Simulation summary

| crystal | method | remark | result |
|---|---|---|---|
| cubic Ag(100) on a tetragonal TiSb2(110) substrate | r2SCAN+rVV10 | - | work per unit area to separate the interface into two free surfaces 1.71 J/m2; minimum interfacial distance 2.61 angstrom; V_CPD -0.502 eV |
| cubic Ag(110) on a rhombohedral KNdS2(10-14) substrate | r2SCAN+rVV10 | this method failed a lab check: work of separation | work per unit area to separate the interface into two free surfaces 1.02 J/m2 |
| cubic CdTe(110) on a hexagonal InGaO3(10-12) substrate | r2SCAN+rVV10 | - | work per unit area to separate the interface into two free surfaces 0.626 J/m2; minimum interfacial distance 2.18 angstrom; interface dipole potential step ΔV -0.792 eV |
| Cmcm LaRh(010) on P42/mnm SnO2(110) | r2SCAN+rVV10 with HSE06 band edges | this method failed a lab check: a barrier's change between two metals on one substrate | n-SBH -0.233 eV; p-SBH 3.09 eV |
| Pnma SrCaSn(001) on P42/mnm GeO2(101) | r2SCAN+rVV10 with HSE06 band edges | - | VBO (SrCaSn − GeO2) 3.40 eV; CBO (SrCaSn − GeO2) 0.269 eV |
| monoclinic Ni3Sn4(001) on a tetragonal Sr2TiO4(001) substrate | r2SCAN+rVV10 | this method failed a lab check: work of separation | work per unit area to separate the interface into two free surfaces 0.809 J/m2 |
| R-3m PdCoO2(01-12) on Pnma LaYO3(100), fit 2 | r2SCAN+rVV10 | - | minimum interfacial distance 1.92 angstrom; interface dipole potential step ΔV 0.702 eV |
| cubic Cr(110) on a cubic Pr2O3(110) substrate | r2SCAN+rVV10 | this method failed a lab check: work of separation | work per unit area to separate the interface into two free surfaces 1.66 J/m2 |
| P-3m1 NiTe2(0001) on Fd-3m Si(111) | r2SCAN+rVV10 | - | minimum interfacial distance 2.61 angstrom |
| P42/nmc ZrO2(100) on F-43m BeSe(110) | r2SCAN+rVV10 with HSE06 band edges | - | VBO (ZrO2 − BeSe) -3.13 eV; CBO (ZrO2 − BeSe) -0.769 eV |
| cubic NbRh3(100) on a hexagonal YB2(11-20) substrate | r2SCAN+rVV10 | - | work per unit area to separate the interface into two free surfaces 3.93 J/m2; minimum interfacial distance 2.17 angstrom; V_CPD 1.55 eV |
| CdTe/InAs0.125Sb0.875 on InSb(110) | HSE06 + spin-orbit coupling | a layer has next to no gap | VBO (CdTe − InAs0.125Sb0.875) -0.695 eV; calculated energy gap of CdTe 1.27 eV; calculated energy gap of InAs0.125Sb0.875 -0.127 eV |